According to GW (G0W0 from PBE), tetragonal BiBeLi (P4/nmm) has a computed band gap of 0.88 eV.